Calculated properties

ωB97M-V//ωB97X-D3(BJ) run on gas-phase conversion of SiHCl3 to SiCl3OCHO via protonolysis by HCOOH with release of H2 (remark: this method missed its lab check on activation energies) finished: enthalpy barrier at 298 K with respect to the free reactants on the singlet potential energy surface = 97.3 kJ/mol
DD-PBE0 on HSE06 geometries run on wurtzite zinc monoxide in No. 186, zinc monovacancy complexed with aluminum at the zinc position, charge 0, spin 1/2, about C1 symmetry, nucleus: Zn with 4 O at 1.93 to 2.00 Å, 2.0 Å from the atom with the most spin finished: ⁶⁷Zn quadrupolar coupling constant CQ = 17.7 MHz, spin density integrated over the atom's Voronoi cell = 0.005 electrons
PBEsol on r2SCAN+rVV10 geometries run on (111) SrTiO3/CaHfO3 perovskite SL, 3 and 1 cation planes in turn, stress-free, space group R3, pseudocubic axes a ≤ b ≤ c (remark: not checked against measurements) finished: average BEC of Ti along a = 6.55 e, mean Born charge of titanium in the b direction = 6.55 e, mean Born effective charge Z*cc of Ti = 6.56 e, average BEC of Hf along a = 6.43 e, mean Born charge of hafnium in the b direction = 6.44 e, mean Born effective charge Z*cc of Hf = 6.45 e
rev-vdW-DF2//r2SCAN+rVV10 run on amorphous HfO2 with 6.7×10¹⁴ OH/cm², reaction Ru(PhEt)(Et-chd) → Ru(PhEt)* + Et-chd (Ru(PhEt)(Et-chd) = (1-ethyl-1,4-cyclohexadiene)(ethylbenzene)ruthenium), 1.19 nm² of surface per supercell (remark: r2SCAN+rVV10 missed its lab check on barriers; a higher saddle may lie on the way; a lower path may exist; a structure isn't fully relaxed; crowded by its periodic images; one patch of a glass that a learned potential made; the saddle may be that of another motion) finished: activation energy from the adsorbed state = 2.68 eV
r2SCAN-D4/SMD//B3LYP-D4 run on Si–N bond-breaking reaction between HF2⁻ and a cluster mimicking silicon nitride (Si(NHSiH3)2F-NHSiH3) under aqueous conditions, microsolvated by 3 extra waters, 1 mol/L etchant, associative route (remark: this method missed its lab check) finished: Gibbs free energy of association of the separated reactants into the reactant complex at 25 °C = 15.7 kJ/mol, Gibbs energy of activation Δ‡G for TS1 measured from the isolated reactants (formation of the Si-F bond, 25 °C) = 31.8 kJ/mol, G(first intermediate, adduct) − G(separated reactants) at 25 °C = 5.3 kJ/mol, Gibbs free energy of TS2 (2 H transfers) relative to the separated reactants at 25 °C = 15.0 kJ/mol, relative free energy at 25 °C of the adduct formed as the second intermediate, with the sum of the isolated reactants set to zero = -6.1 kJ/mol, Gibbs free energy of TS3 (Si-N bond cleavage) relative to the separated reactants at 25 °C = 6.9 kJ/mol
r2SCAN-D4//ωB97X-D3(BJ) run on O atom loss from gaseous WOI to form WI (remark: not checked against measurements) finished: bond dissociation energy (BDE) at 0 K = 7.59 eV
HSE06-D3(BJ)//r2SCAN+rVV10 run on Cl-terminated Ge(111), reaction Ge2H6(g) + Cl* → GeH3* + GeH3Cl(g) (exchange with a surface group; the two bonds swap partners) at a surface Ge atom, slab model with a 1.25 nm² lateral cell (remark: not checked against measurements) finished: overall reaction energy, from separated reactants to separated products = -0.47 eV
ωB97M-V//ωB97X-D3(BJ) run on process MoI3(g) + e⁻ → MoI2(g) + I⁺(g) + 2e⁻ (remark: not checked against measurements; includes a large, rough spin-orbit shift) finished: reaction threshold energy from thermochemistry at 0 K = 12.72 eV
PBEsol run on stack of monoclinic ZrO2(010) between TiN(001) electrodes with 5.5 more O per nm² (remark: one small model of the interface) finished: ΔN_Bader/A of the electrode (positive for electrons gained) = -5.87 per nm²
B3LYP-D4/C-PCM run on second intermediate in the aqueous cleavage of the Si-O bond of Si(NH2)3-OSiH3 (a cluster model of silicon oxynitride) by HF with H3O⁺, 3 further explicit waters, etchant at 1 mol/L, its parts already together, associative path; at this point: adduct finished: Si–O(leaving group) distance = 1.634 Å, new Si–F bond length = 1.642 Å, entering group–reaction centre–leaving group bond angle = 115 deg
r²SCAN run on wurtzite Ga0.75Sc0.25N doped with 16.7% Lu on the cation sites, unstressed, disorder represented by a single Ga28Sc12Lu8N48 quasirandom cell (remark: not checked against measurements) finished: a-axis lattice parameter = 3.374 Å, c lattice parameter = 5.210 Å
harmonic transition-state theory on RPBE//rev-vdW-DF2 run on the reaction SiIN(C(CH3)(NCH3))(CH3)* → SiN(C(CH3)(NCH3))(CH3)* + I* on Ni-terminated δ-Ni2Si(100) (axes b < a < c) (remark: the surface itself rearranges) finished: log10 kb (s⁻¹ per site, unit coverages) at 300 °C = 3.7